Simulation summary

| crystal | space group | case | method | mean Ni 2p3/2 BE (with core hole) [eV] | site-to-site spread in Ni 2p3/2 binding energy (max − min) [eV] |
|---|---|---|---|---|---|
| LaNi2N2 | I-4m2 | element: Ni | r²SCAN, with a core hole | 852.43 | 0.00 |
| Pt2NiGe | Fmmm | element: Ni | r²SCAN, with a core hole | 851.99 | 0.00 |
| AlLaNi4 | Cmmm | element: Ni | r²SCAN, with a core hole | 852.28 | 0.03 |
| HfIr5NiSc | P4/mmm | element: Ni | r²SCAN, with a core hole | 852.11 | 0.00 |
| CaNiN | P42/mmc | element: Ni | r²SCAN, with a core hole | 852.70 | 0.00 |
| YNi4In | F-43m | element: Ni | r²SCAN, with a core hole | 852.21 | 0.00 |
| Ni2Si6Tb | Cmcm | element: Ni | r²SCAN, with a core hole | 854.42 | 0.26 |
| B2La3N3Ni2 | I4/mmm | - | r²SCAN, with a core hole | 852.99 | 0.00 |